N on O's site in amorphous InGaZnO4 of low density (5.24 g/cm³) (at an O site originally bonded to Ga at 1.81 Å, Ga at 1.86 Å, Zn at 2.00 Å) was studied in HISS (remark: a learned potential made the glass; not checked against measurements, and a related check on crystals missed; a single hole may be bound too weakly; one site in one model; includes a lasting rearrangement of the glass), where its effective correlation energy U equals 1.90 eV.